Calculated properties

Kochi's catalyst (C2/m) / DFT (r2SCAN) / conduction-band effective mass: 33.00 m_e
InAl3As4 (P-43m) / DFT (r2SCAN) / conduction-band effective mass: 0.47 m_e
rubidium actinium uranium sulfide (Rb3Ac2US6) (C2/m) / r2SCAN+rVV10 / conduction-band effective mass: 0.53 m_e
RbNaSrBr4 (P21/m) / r2SCAN+rVV10 / conduction-band effective mass: 0.40 m_e
sodium hexafluoroplatinate(IV) (P42/mnm) / DFT (r2SCAN) / conduction-band effective mass: 4.70 m_e
C11H17NO9Zn (P1) / r2SCAN+rVV10 / conduction-band effective mass: 24.00 m_e
NH4K5Zn4Sn5S17 (I-4m2) / r2SCAN+rVV10 / conduction-band effective mass: 0.37 m_e
6-manganese tetraphosphide (P-1) / DFT (r2SCAN) / conduction-band effective mass: 2.60 m_e
rhombohedral BiAlO3 (R3c) / DFT (r2SCAN) / conduction-band effective mass: 0.39 m_e
barium iron arsenide (I4/mmm) / hybrid DFT (HSE06) / conduction-band effective mass: 0.27 m_e
RbAlBP2O8(OH) (P21/c) / DFT (r2SCAN) / conduction-band effective mass: 0.61 m_e
HfSnO4 (Cmmm) / DFT (r2SCAN) / conduction-band effective mass: 0.37 m_e
manganese selenophosphate (C2/m) / r2SCAN+rVV10 / conduction-band effective mass: 1.00 m_e
C6H7ClINO4 (P-1) / r2SCAN+rVV10 / conduction-band effective mass: 4.40 m_e
CsNaLiH3 (Cmcm) / DFT (r2SCAN) / conduction-band effective mass: 0.50 m_e
C16H11BrO (Pc) / r2SCAN+rVV10 / conduction-band effective mass: 3.50 m_e
strontium scandium molybdenum oxide (Sr3Sc2MoO9) (C2/m) / DFT (r2SCAN) / conduction-band effective mass: 2.10 m_e
barium zirconium telluride (BaZrTe3) (Pnma) / r2SCAN+rVV10 / conduction-band effective mass: 0.57 m_e
Sr7CaMn3Ti5O24 (Cm) / r2SCAN+U / conduction-band effective mass: 0.54 m_e
cesium silver lead chloride (CsAgPb2Cl6) (P1) / r2SCAN+rVV10 / conduction-band effective mass: 0.75 m_e
strontium manganese hafnium oxide (Sr2MnHfO6) (P4/mmm) / r2SCAN+U / conduction-band effective mass: 0.42 m_e
thallium uranium bromide (TlUBr6) (Cc) / r2SCAN+rVV10 / conduction-band effective mass: 6.90 m_e
bismuth vanadium oxide (BiV5O10) (C2/m) / r2SCAN+U / conduction-band effective mass: 3.20 m_e
thallium silver copper iodide (Tl2AgCuI4) (I-42m) / r2SCAN+rVV10 / conduction-band effective mass: 0.47 m_e